{"compound": "ruthenium atom replacing iridium at the Σ3 [1-10](112) symmetric tilt grain boundary in IrAl of CsCl type", "system": "one solute atom per 0.88 nm²", "method": "r2SCAN", "remark": "not checked against measurements", "segregation energy from a substitutional site in bulk IrAl (negative if bound) (most stable site) [eV]": 0.17}